DFT results

## IrPtGe4 in I41/amd
PET-OMAD-S (machine-learned potential) results
bulk modulus: 129 GPa

## Bi3Sc2SbTe9 in P1, no. 1, neutral missing Bi atom (site 3 of 3), 30-atom supercell
rVV10 results
remark: doubtful: the moment doesn't fit the electron count, so bands are partly filled on this k-mesh
calculated widest gap near the Fermi level: 0.789 eV
calculated gap between filled and empty levels: 0.000 eV

## Ga5In2Sb7 in I-4m2, no. 119, substitutional Hg on the Ga site (site 2 of 3), 1 in every 10 substituted
DFT (PBEsol) results
remark: doubtful
net spin moment of the cell: 0.374 μB
largest spin moment on one atom: 0.038 μB

## GaBaGeH (11-20) in P3m1, no. 156, 6.5-Å-thick slab
HISS+SOC results
ionization energy: 4.0 eV

## Ti4C2GeSn in P-6m2
r2SCAN meta-GGA results
density of states within about 0.4 eV of the Fermi level: 0.423 states/eV per atom

## AlInSe2 (11-20) in R3m, no. 160, 9.3-Å-thick slab
r2SCAN-L results
ionization energy: 4.9 eV

## Hf3S4Te2 in C2/m, sheet, 1 layer
rev-vdW-DF2 results
energy of formation: -1.4 eV/atom

## InAu2Ni2 in C2/c, no. 15
r2SCAN meta-GGA results
lattice constant a: 7.144 Å
lattice constant b: 12.64 Å
lattice constant c: 4.397 Å

## Cd6Mg2S3Se5 in Cm, no. 8, neutral Se on the S site (site 3 of 3), 32-atom simulation cell, with respect to the elemental phases
PET-MAD-S 1.6 (machine-learned potential) results
defect formation energy: 0.2 eV

## Sn6Ir5Mn in P321, no. 150, distant pair
r2SCAN meta-GGA results
density of states within about 0.4 eV of the Fermi level: 0.466 states/eV per atom
spin polarisation near the Fermi level: -12.18 %
net spin moment of the cell: 7.487 μB
largest spin moment on one atom: 3.888 μB
interaction energy of the pair (negative for attraction): 0.017 eV

## Zn3Sb2 (1 0 0) in P-1, no. 2, 8.4-Å-thick slab
r2SCAN meta-GGA results
surface energy: 0.4 J/m2

## Au2SrSiTe3Se in P1, no. 1
SG4 results
volume: 29 Å³/atom